- amorphous C50Si50 at 2.539 g/cm³: r²SCAN+rVV10 (remark: a learned potential made the glass; the glass is under strong stress) harmonic specific heat at 500 K 1.02 J g⁻¹ K⁻¹, harmonic specific heat at 600 K 1.08 J g⁻¹ K⁻¹